First-principles data

| Formula | Space group | Method | Remark | Result |
|---|---|---|---|---|
| monoclinic C6H4CaN2O5 | P21/c | r2SCAN+rVV10 shifted to the HSE06 gap | - | absorption threshold for vertical transitions at α = 1 μm⁻¹ 4.34 eV; calculated optical absorption onset relative to E_g 0.19 eV; absorption threshold for vertical transitions at α = 10 μm⁻¹ 4.64 eV; direct optical absorption coefficient α at λ = 589 nm 0.00 per μm; ideal solar cell efficiency for a 0.5 μm thick absorber with direct absorption only 0.0 % |
| orthorhombic LaAuGa2 | Cmcm | r2SCAN | - | average volume per atom 22.1 Å^3/atom |
| Sr2Pt6GeSi | C2/m | r2SCAN | - | DOS at the Fermi level (SOC included) 0.29 per eV per atom |
| rhombohedral CaEu2TeO6 | R-3 | r2SCAN | - | conduction-band density-of-states effective mass 0.35 mₑ; effective conduction band density of states (300 K) 5.3e+18 cm^-3; splitting between the lowest CB and the next like-spin CB 2.33 eV; separation between E_c↑ and E_c↓ 0.15 eV; valence band DOS mass 31 mₑ; effective density of states in the valence band at room temperature 4.2e+21 cm^-3 |
| MgPu2O8 | C2/m | r2SCAN | - | net magnetic moment μ 0.00 μB per atom |
| tetragonal YPt6In | P4/mmm | r2SCAN | metallic, and in good metals electrons carry most of the heat | ratio of bulk to shear moduli (K/G) 2.83; P-wave velocity V_P 4.16 km/s; transverse acoustic velocity 2.04 km/s; average sound velocity 2.29 km/s; characteristic Debye temperature Θ 267 K; glass limit of κ_lat 0.70 W/(m K) |
| CsTl2PbCl5 | Immm | r2SCAN+rVV10 | - | ΔE_f -1.49 eV/atom |
| MnNiRuGe | F-43m | r2SCAN | - | average Bader volume of Mn 10.1 Å^3; average Bader volume of Ni 11.8 Å^3; average Bader volume of Ru 16.4 Å^3; average Bader volume of Ge 13.4 Å^3 |
| β-SrSi2 | - | r2SCAN | - | imaginary part of the interband dielectric function at 0.5 eV 36; imaginary part of the interband dielectric function at 0.75 eV 37; imaginary part of the interband dielectric function at 1 eV 42; imaginary part of the interband dielectric function at 1.25 eV 28; imaginary part of the interband dielectric function at 1.5 eV 18; imaginary part of the interband dielectric function at 2 eV 10 |
| triclinic SrAg2GeSeS3 | P1 | r2SCAN | - | C11 69.0 GPa; C12 32.4 GPa; C13 38.8 GPa; C22 62.3 GPa; C23 37.1 GPa; C33 78.4 GPa |
| hexagonal Cs6K3GaSb4 | P63/mmc | r2SCAN+rVV10 | - | V_zz at the Cs nucleus 6.91 ×10²¹ V/m²; asymmetry parameter η of the Cs EFG tensor 0.14; magnitude of e²qQ/h at the Cs site 0.573 MHz; highest pure quadrupole resonance frequency of cesium 0.122 MHz; V_zz at the K nucleus -1.77 ×10²¹ V/m²; asymmetry parameter η of the K EFG tensor 0.22 |
| orthorhombic SrLaZn4 | Imm2 | r2SCAN | - | shear modulus of elasticity 15.2 GPa; Young's modulus of elasticity 40.6 GPa; Poisson ratio (ν) 0.34; density 5.89 g cm⁻³; bulk modulus (K) 39.5 GPa; universal elastic anisotropy index 1.4 |
| orthorhombic La4As3O4 | Amm2 | r2SCAN | - | average volume per atom 21.4 Å^3/atom |
| tetragonal Ti5Bi4 | I4/m | r2SCAN | - | DOS at the Fermi level (SOC included) 0.58 per eV per atom |
| Sc6MgZr | P4/mmm | r2SCAN | - | magnitude of e²qQ/h at the Zr site 6.93 MHz; highest pure quadrupole resonance frequency of zirconium 2.08 MHz |
| orthorhombic ScMg5Au6 | Immm | r2SCAN | - | imaginary part of the interband dielectric function at 0.5 eV 125; imaginary part of the interband dielectric function at 0.75 eV 78; imaginary part of the interband dielectric function at 1 eV 44; imaginary part of the interband dielectric function at 1.25 eV 31; imaginary part of the interband dielectric function at 1.5 eV 20; imaginary part of the interband dielectric function at 2 eV 13 |
| orthorhombic Rh6ZnGa5 | Cmmm | r2SCAN | - | B_0 212 GPa |
| rhombohedral Ta3NbS8 | R-3m | r2SCAN+rVV10 | - | orbital-resolved DOS at E_F for Ta 5d (eV⁻¹ per Ta atom) 0.97; orbital-resolved DOS at E_F for Nb 4d (eV⁻¹ per Nb atom) 1.30; orbital-resolved DOS at E_F for S 3p (eV⁻¹ per S atom) 0.19 |
| tetragonal CrRh6Zn | P4/mmm | r2SCAN | - | average Bader volume of Cr 9.4 Å^3; average Bader volume of Rh 14.8 Å^3; average Bader volume of Zn 10.4 Å^3 |
| orthorhombic CaCN2 | Pnma | r2SCAN | - | C 2p orbital occupancy per atom 1.9; normalized first moment of the occupied C 2p projected density of states about the VBM -4.62 eV; N 2p orbital occupancy per atom 4.1; normalized first moment of the occupied N 2p projected density of states about the VBM -2.91 eV |
| hexagonal NbRhGa | P63/mmc | r2SCAN | - | imaginary part of the interband dielectric function at 3 eV 16; imaginary part of the interband dielectric function at 5 eV 12 |
| cubic MgTiRhIn | F-43m | HSE06 | - | calculated bandgap energy 0.81 eV |
| rhombohedral PbBi6S10 | R-3m | r2SCAN+rVV10 | - | energy separation ΔE to the next valence band 0.03 eV |
| orthorhombic Ba2CdTe3 | Pnma | r2SCAN+rVV10 | - | energy above the convex hull 0.0 meV atom⁻¹; E_coh 3.80 eV/atom; density 5.70 g cm⁻³; formation energy E_f calculated with spin–orbit coupling (SOC) -1.582 eV/atom |
| monoclinic Ca2CoSbO6 | P21/m | r2SCAN+U | - | ΔE_f -2.30 eV/atom |
| Ba6AsP2 | C2/m | r2SCAN+rVV10 | - | V_zz at the As nucleus 3.39 ×10²¹ V/m²; asymmetry parameter η of the As EFG tensor 0.05; magnitude of e²qQ/h at the As site 25.5 MHz; highest pure quadrupole resonance frequency of arsenic 12.8 MHz; V_zz at the P nucleus 1.19 ×10²¹ V/m²; asymmetry parameter η of the P EFG tensor 0.18 |
| rhombohedral NaTl2InI6 | R3 | r2SCAN+rVV10 | - | average Bader volume of Na 10.0 Å^3; average Bader volume of Tl 35.9 Å^3; average Bader volume of In 17.5 Å^3; average Bader volume of I 49.8 Å^3 |
| Na3ErSb2Te6 | C2/m | r2SCAN+rVV10 | - | hole eff. mass (4° from a) 0.20 mₑ; hole effective mass along b 0.60 mₑ; effective hole mass along a direction tilted 4° from the normal to the a–b plane 1.1 mₑ |
| tetragonal Ba2In4Ga3Sn | P-4m2 | r2SCAN | - | C11 60.1 GPa; C12 41.7 GPa; C13 29.0 GPa; C33 80.1 GPa; C44 33.5 GPa; C66 23.6 GPa |
| hexagonal HfOsSi | P-62m | r2SCAN | - | λ at the reflectance dip 630 nm; R at the reflectance dip 39 % |
| triclinic CuCoP2O7 | P1 | r2SCAN+U | - | C24 -15.9 GPa; C25 16.8 GPa; C26 29.9 GPa; C34 -5.8 GPa; C35 51.8 GPa; C36 20.2 GPa |
| monoclinic Rh4Pt3Cu | C2/m | r2SCAN | - | L* (CIELAB colour) 90; CIELAB a* 0.00; CIE 1976 b* coordinate 3; C* 3 |